Computed values

When CdB2PbO6 [R-3] is calculated with DFT (PBEsol), the static k value is 12.
We ran AM05 on Zr3NiAgCuAl3 [P-6] (remark: doubtful: it includes the strain energy of another functional's geometry) and found that its E_form is -0.5 eV per atom.
We ran DFT-LDA on cubic In3Sn [Pm-3m] (remark: doubtful) and found that its mean density of states in a window of roughly ±0.2 eV centred on EF is 0.412 states/eV per atom and its ⟨vF⟩ is 11.52 10⁵ m/s.
We ran r2SCAN meta-GGA on tetragonal Ag2AlBTe4 [I-4] and found that its average volume per atom is 27 A^3/atom.
We ran optB86b-vdW on YNbN2 [P63/mmc] (+1.5% biaxial strain in the (0001) plane) and found that its average volume per atom is 12 A^3/atom.
When monoclinic BaBiO3 [C2/m] is calculated with HSE06 hybrid DFT, the computed direct band gap is 2.031 eV.
When rhombohedral In3Al2AsSb4 [R3m] is calculated with sX-LDA (remark: doubtful: the gap is so narrow that the bands may be crossed or inverted), the computed direct band gap is 0.061 eV.
When hexagonal W3Se2Te4 [P-6m2] (uniaxial strain ε = -1.6% along [0001]) is calculated with r2SCAN+rVV10 (remark: without LO-TO splitting), the maximum zone-center phonon frequency (no LO-TO splitting) is 293 cm^-1.
When tetragonal Fr4Na4TeSe3 [I4mm] is calculated with DFT (PBEsol), the average volume per atom is 35 A^3/atom.
We ran DFT (PBEsol) on monoclinic AuCdAlS3 [Cm] and found that its E_form is -0.6 eV per atom.
We ran DFT (PBEsol) on orthorhombic Ga2AlP2As [Imm2] (biaxially strained by +1% in the (010) plane) and found that its lowest zone-center optical phonon frequency (negative if imaginary) is 94.25 cm^-1, its average electronic part of the relative permittivity is 10.58, its κl,avg (300 K) is 34.66 W m⁻¹ K⁻¹, its isotropic average of the lattice thermal conductivity tensor at room temperature in the absence of isotopic disorder is 35.42 W m⁻¹ K⁻¹ and its long-wavelength index of refraction (isotropic average) is 3.253.
When orthorhombic Zn2SeTe [Pmmn] is calculated with vdW-DF3-opt1, the mean density of states in a window of roughly ±0.2 eV centred on EF is 0.343 states/eV per atom.